Simulation summary

| Formula | Symmetry | System | Theory | CBM depth below vacuum [eV] |
|---|---|---|---|---|
| Ca3Ga2As4 | Pnnm | (010) surface, ending in Ca over As, from the bulk band edges | r2SCAN | 2.33 |